Computed values

1. elementary step CH2C(C)CH2O* + * → CH2C(C)CHO* + H* on Ru(10-15): RPBE//rev-vdW-DF2 (remark: not checked against measurements) reaction energy (each species adsorbed separately) -0.23 eV
2. the reaction C2H5* + O* → C2H4* + OH* on Mo(110): optB88-vdW//rev-vdW-DF2 (remark: not checked against measurements) reaction energy (each species adsorbed separately) 0.61 eV
3. bare TiN(100), reaction [C4H9O3P]H* + MoF6 → [C4H9O3P]MoF5* + HF at a full inhibitor layer of butylphosphonic acid (bound by BuPO3H2 → PC4H10O3* + ½ H2; 5.6 per nm²), less one molecule per cell,, 1.78 nm² cell: r2SCAN+rVV10 (remark: not checked against measurements; other bonds change too) reaction energy (from the separated reactants to the separated products) -2.35 eV
4. amorphous SiO2 with 4.1 OH per nm², reaction O-H* + HfCp(NMe2)3 → O-Hf(C5H5)(NMe2)2* + HNMe2 (HfCp(NMe2)3 = (cyclopentadienyl)tris(dimethylamido)hafnium) at a full inhibitor layer of 1,3-dimethylimidazol-2-ylidene (bound by IMe + H* → C5H9N2*; 0.7 per nm²), 1.45 nm² cell: rev-vdW-DF2//r2SCAN+rVV10 (remark: not checked against measurements; one patch of a glass that a learned potential made; the separated products may be too high; the slab has a lower form) reaction energy (from the separated reactants to the separated products) -1.57 eV
5. hydrogen-covered (0001) face of 4H-SiC with bilayer-high surface steps, reaction H* + H* → H2(g) (recombinative desorption) at two neighbouring atoms of a step's edge (C-H and C-H), 2.62 nm² surface cell: RPBE//r2SCAN+rVV10 (remark: not checked against measurements) reaction energy (to the separated products) 3.93 eV
6. dissociation of adsorbed CO2 into adsorbed CO and O on Mo/Si-terminated tetragonal MoSi2(110): r2SCAN+rVV10//rev-vdW-DF2 (remark: not checked against measurements) reaction energy (each species adsorbed separately) -1.25 eV
7. Zn2SiO4 (amorphous), reaction Si-O + H2O → Si-OH + H-O of one molecule with one Si-O bond, attack on Si with 4 O ligands, at one bond of length 1.62 Å selected for a low TS, leaving O attached to 1 Si and 2 Zn at 95° and 142° relative to the bond: PBE0-D3(BJ) on r2SCAN+rVV10 geometries (remark: the same calculation in r2SCAN+rVV10 missed its lab check on reaction energies; a learned potential made the glass; other bonds change too; the search is unsure in glasses with a metal; the attacked bond doesn't fully break; includes a lasting rearrangement of the glass) reaction energy (from the free gas and the empty glass, negative if favourable) -0.44 eV
8. the reaction BHOC(CH3)(CHC(CH3)(O))* → BOC(CH3)(CHC(CH3)(O))* + H* on Cu(111): RPBE//rev-vdW-DF2 (remark: not checked against measurements) reaction energy (each species adsorbed separately) -0.29 eV
9. bare W(110), reaction RuCp2 → C10H9Ru* + H* (by C-H scission; RuCp2 = bis(cyclopentadienyl)ruthenium), 1.13 nm² cell: RPBE//r2SCAN+rVV10 (remark: not checked against measurements) reaction energy (from the separated reactants to the adsorbed products) -1.37 eV
10. elementary step CH3CH2C(O)CHCHCHCH* + * → CH3CHC(O)CHCHCHCH* + H* on Ni(111): optB88-vdW//rev-vdW-DF2 (remark: not checked against measurements; close to its periodic image, so may depend on the cell's size) reaction energy (each species adsorbed separately) -0.12 eV
11. the reaction H2* → 2 H* on Ir(111) precovered with 7.8 F per nm², 1.03 nm² cell: rev-vdW-DF2 (remark: not checked against measurements; an adsorbed state may be short-lived) reaction energy (each species adsorbed separately) -0.21 eV
12. dissociation of adsorbed CH2CCHC(CH2)O into adsorbed CH2CCHCCH2 and an adsorbed O atom on Si-terminated PtSi(011) (axes b < a < c): optB88-vdW//rev-vdW-DF2 (remark: not checked against measurements; the surface itself rearranges) reaction energy (each species adsorbed separately) 0.37 eV